Computed values

| Compound | Functional | Result |
|---|---|---|
| O2 on a monolayer of Os on Cu(111) at +4% strain, with oxygen at 3/4 ML | PET-MAD (a learned potential) | ΔE‡(O₂ dissociation) 0.00 eV; reaction energy for dissociative O₂ adsorption -4.72 eV |
| oxygen on a monolayer of Au on Au on Nb(110) at +2% strain | PET-MAD (a learned potential) | E_ads(O) at 1/4 ML -1.08 eV; adsorption energy of oxygen on increasing the coverage from 1/4 to 1/2 ML -0.684 eV; E_ads(O) from 1/2 to 1 ML 1.29 eV; perpendicular stretch frequency ν⊥ of O adatoms at 1/4 ML 231 1/cm |
| Σ5(310) boundary in Cu with interstitially co-segregated C (positions 1 and 2) and O (position 3) | PET-MAD (a learned potential) | segregation energy per defect -0.587 eV; specific grain-boundary energy -0.451 J/m^2; GB expansion eGB 1.16 Å |
| Σ5(310) grain boundary in Cu with C in hole 1 and C in hole 3 and C for its roomy atom, in a 3-fold cell | PET-MAD (a learned potential) | segregation energy per defect -0.855 eV; specific grain-boundary energy 0.271 J/m^2; GB expansion eGB 0.680 Å |